rev-vdW-DF2 run on reaction Pt(CH3)3(Cp)* → Pt(cyclo[CCHCHCHCH])(CH3)3* + H* on Si-terminated PtSi(011) (axes b < a < c) precovered with 15.8 Si per nm², 1.58 nm² cell (remark: this method missed its lab check on clean surfaces' barriers; the search may have missed a lower arrangement of the layer; the barrier may be far too high, as the top wasn't joined to the reactant; no saddle, as the path falls straight to the products) finished: energy of the proposed path's top above the adsorbed reactant = 0.73 eV, energy of the proposed path's top relative to the gas-phase reactant = 0.10 eV
rev-vdW-DF2//r2SCAN+rVV10 run on clean Nb(110) slab, etch step NF3(g) → 3 F (each on 3 Nb) + N (on 3 Nb) (NF3 breaking its N-F bond), 1.23 nm² cell (remark: not checked against measurements) finished: adsorption energy before reaction (negative if bound) = -0.25 eV, reaction energy (from the separated reactants to the product) = -14.23 eV
HSE06-D3(BJ) on r2SCAN+rVV10 geometries run on one Ar atom on free-standing graphene with a divacancy whose 4 rim atoms each carry one H (remark: r2SCAN+rVV10 missed its lab check on the few such cases measured) finished: adsorption energy (in its physisorption well, negative if bound) = -0.120 eV
r2SCAN+rVV10//rev-vdW-DF2 run on MoCl5 on the Si-terminated (112) surface of tetragonal MoSi2 bearing 3.2 N(CH3)2 species per nm², 1.24 nm² cell (remark: the same calculation in rev-vdW-DF2 missed its lab check on clean surfaces; an adsorbed state may be short-lived) finished: change in adsorption energy from the clean surface (positive if weaker) = 0.97 eV
B3LYP-D4/C-PCM with no outer waters run on aqueous [Fe(H3SiO4)2(H2O)4], octahedral, quintet, ligand bound by 2 O, protonated at O ×6; ligand, in any protonation state: silicate finished: shortest bond length from Fe to the ligand's O = 1.988 Å, longest bond length from Fe to the ligand's O = 2.136 Å, shortest bond length from Fe to water = 2.199 Å, longest bond length from Fe to water = 2.330 Å
PBEsol on r2SCAN geometries run on Si(100)-(2×1), with one H on each dimer atom, then modified (H replaced by I: 5.1 per nm²), recoil ejection of SiI from the surface, kick along the outward normal to the group SiI as a whole, which has 3 Si-Si bonds to the surface and whose Si lies 2.35 Å below the highest atom, 1.18 nm² cell at 0 K (remark: the same calculation in r2SCAN missed its lab check on differences between elements' cohesive energies) finished: frozen-atom removal energy (to take neutral SiI far away with every atom frozen) = 6.12 eV
DFT-r2SCAN run on monoclinic HfO2 in P21/c, vacancy of Hf next to a vacancy of O, on the O site with 3 Hf neighbours at a mean 2.08 Å, net spin 0 μB at charge -2 and 1 μB at charge -3, in a metastable form at charge -3 (remark: such values missed their lab check) finished: relaxation energy (charge -2, from the geometry of charge -3) = 1.38 eV, Huang Rhys factor (charge -2, from the geometry of charge -3) = 47, effective phonon energy (charge -2, along the -2/-3 configuration coordinate) = 25 meV, effective phonon energy (charge -3, along the -2/-3 configuration coordinate) = 25 meV
rev-vdW-DF2 run on the reaction Si3H8* → SiH3SiHSiH3* + H* on Ni/Si-terminated NiSi(111) precovered with 0.6 iPr-dad per nm², 1.54 nm² cell, iPr-dad: 1,4-diisopropyl-1,4-diazabutadiene (remark: not checked against measurements; an adsorbed state may be short-lived) finished: reaction energy (each species adsorbed separately) = -1.34 eV
harmonic transition-state theory on r2SCAN+rVV10//rev-vdW-DF2 run on reaction TiCpCl3* → TiCpCl2* + Cl* on Al-terminated γ-TiAl(110) precovered with 7.3 CH3 per nm², 1.37 nm² cell (remark: the same calculation in rev-vdW-DF2 missed its lab check on clean surfaces' barriers; the surface itself rearranges; the energy of spin polarization is rev-vdW-DF2's; counts from the reactant's rearranged layer; any barrier to entering the layer is left out; the slab's lower magnetic state isn't used; may be too fast, as any rise to the separated fragments isn't counted) finished: log10 of the reaction probability per collision from the gas (300 °C, if the layer doesn't block it) = -8.0
DFT-r2SCAN run on amorphous InGaZnO4 (a-InGaZnO4), O atom (bonded to 1 In, 2 Ga and 1 Zn; 3.53 Å from the defect) at an O vacancy with one H 3.5 Å away (charge -1; as H on metal; the missing O was bonded to 3 In and 1 Ga; the metals nearest to the vacant site are In at 1.6 Å, In at 1.8 Å, In at 2.2 Å, Zn at 3.5 Å and Ga at 3.6 Å) (remark: such values missed their lab check; a learned potential made the glass; metals trap two of the electrons, and in HSE06 such forms are almost never as stable as charge +1) finished: quadrupole coupling C_Q of ¹⁷O = -2.40 MHz, field-gradient asymmetry η = 0.77
HSE06 on r2SCAN geometries run on non-crystalline Ga-Zn oxide of metal composition Ga:Zn = 1:5, H atom (neighbours Zn at 1.61 Å (which has 3 O), Ga at 1.72 Å (4 O); nearest O at 2.46 and 2.59 Å) at interstitial H (charge -1; as H on metal; nearest metals Zn at 1.6 Å, Ga at 1.7 Å, Ga at 3.1 Å, Zn at 3.2 Å and Zn at 3.4 Å) (remark: such values missed their lab check, which had only other elements; a learned potential made the glass; usually not the lowest form at this charge) finished: quadrupole coupling C_Q of ²H = 0.082 MHz, field-gradient asymmetry η = 0.27
HSE06 ΔSCF on r2SCAN geometries run on zinc-blende GaP in F-43m, Cd on Ga's site, charge -1, atom: P with 3 Ga at 2.32 Å and 1 Cd at 2.49 Å, 2.5 Å from the defect (remark: such values missed their lab check, which had only other elements; one k-point can split like atoms by about 0.3 eV) finished: core-level P 2p binding-energy shift (relative to the perfect crystal) = -0.72 eV
LAK on r2SCAN geometries run on amorphous 2:1:2 indium-gallium-zinc oxide, O atom (bonded to 1 Ga and 2 Zn; 3.50 Å from the defect) at an O vacancy (charge +2; the missing O was bonded to 2 In and 1 Zn; nearest metals In at 2.2 Å, In at 2.3 Å, Zn at 2.5 Å, Zn at 2.9 Å and Ga at 3.5 Å) (remark: such values missed their lab check; a learned potential made the glass) finished: quadrupole coupling C_Q of ¹⁷O = 3.80 MHz
RPBE on r2SCAN geometries run on nickel disilicide in Fm-3m, neutral Si monovacancy (remark: not checked against measurements) finished: formation energy (against bulk Si) = 0.59 eV
HSE06 on r2SCAN geometries run on non-crystalline In-Ga oxide of metal composition In:Ga = 1:5, O atom (bonded to 2 In and 2 Ga; 2.47 Å from the defect) at interstitial H (charge -1; as H on metal; nearest metals Ga at 1.7 Å, In at 1.8 Å, Ga at 2.3 Å, In at 2.8 Å and Ga at 3.6 Å) (remark: such values missed their lab check; a learned potential made the glass; usually not the lowest form at this charge) finished: quadrupole coupling C_Q of ¹⁷O = 1.56 MHz
HISS run on a Si dangling bond (backed by two Si and one Ge) with added H near the interface of SiO2 on Si0.5Ge0.5(001) strained to Si, 0.8 Å into the Si0.5Ge0.5 from interface 2 (remark: one site in one model; a lower structure may be missing; the same calculation in HSE06 missed its lab check) finished: passivation reaction energy (negative if exothermic) exchanging atoms with H2 molecules (Fermi level at mid-gap of Si0.5Ge0.5) = -1.18 eV
harmonic transition-state theory on RPBE//rev-vdW-DF2 run on NH3* → NH2* + H* on Mo(321) already carrying 7.2 × 10¹⁴ Br adatoms/cm², 1.11 nm² cell (remark: any barrier to entering the layer is left out) finished: log10 of the reaction probability per collision from the gas (300 °C, if the layer doesn't block it) = -8.2
DFT-r2SCAN run on MoP in P-6m2, Ga migration by the vacancy mechanism, on Mo's site, paired with a vacancy of Mo (remark: a structure wasn't relaxed in its final electronic state) finished: Bader charge of Ga (at the transition state) = 0.74 e, magnetic moment of Ga (at the transition state) = 0 μB, relaxation volume (at the transition state) = 8.5 Å³, shortest Ga-P distance (at the transition state) = 2.37 Å, shortest Ga-Mo distance (at the transition state) = 2.81 Å
ωB97M-V//PBE0-D3(BJ) run on gas-phase reaction CF2C(OH)CHC(CF3)OH → CF2C(O)CHC(CF3)OH + H (remark: not checked against measurements) finished: reaction enthalpy at 298 K = 297.1 kJ/mol
r2SCAN ΔSCF on HSE06 geometries run on Si3N4 on the polar faces of GaN, N atom (bonded to 1 H at 1.02 Å and 2 Si at 1.69 to 1.72 Å; 2.8 Å from the defect's centre; 2.8 Å into the amorphous Si3N4 from the interface at the Ga face (0001) of GaN) at an N dangling bond (backed by two Si and one Ga) (charge -1; 1.1 Å into the amorphous Si3N4 from the interface at the Ga face (0001) of GaN) in a stack (remark: atoms' shifts narrowly missed their lab check; one small model of the interface) finished: core-level N 1s binding-energy shift (relative to the same atom without the defect) = -0.80 eV
HSE06//r2SCAN+rVV10 run on hydroxylated anatase TiO2(001) at 4.7 terminal OH per 100 Å² after adsorbing 4.7 HF per 100 Å², 1.28 nm² cell (remark: a rebuilt layer, which a real surface needn't reach) finished: shift of the vacuum level from the unmodified surface (against the potential deep in the slab) = -0.82 eV
HSE06 ΔSCF on r2SCAN+rVV10 geometries run on β-Si3N4(0001) with 6.0 NH2 and 6.0 NH per nm², C atom (in a molecule with no bond to the surface; bonded to 3 C and Ru; one of 3 alike) of intact adsorbed (2,4-dimethylpentadienyl)(ethylcyclopentadienyl)ruthenium, coverage 0.67 per nm² (remark: not checked against measurements) finished: core-level C 1s binding-energy shift (relative to C bonded to 3 C and Ru in gaseous Ru(EtCp)(dmpd), a mean over 3 such atoms) = -0.53 eV
DD-r2SCAN run on alpha-Al2O3 in R-3c, interstitial Ag, net spin 1 μB at charge 0 and 0 μB at charge -1, in a metastable form at charge 0 (remark: one charge is never the lowest (negative U)) finished: mass-weighted displacement ΔQ between the charge states (0/-1) = 4.38 amu^½ Å, largest displacement of an atom between the charge states (0/-1) = 0.60 Å
r2SCAN+rVV10 run on wurtzite GaN with Be on 12.5% of the cation sites and Si on 12.5% of the cation sites, stress-free, one quasi-random Ga36Be6Si6N48 cell, uniform polarization reversal through the layered hexagonal structure (remark: not checked against measurements) finished: switching barrier = 468.8 meV per formula unit, energy of the reversed state relative to the start, with the dopants left in place = 1.4 meV per formula unit, spontaneous polarization (half the charge switched along c) = 140.0 μC/cm²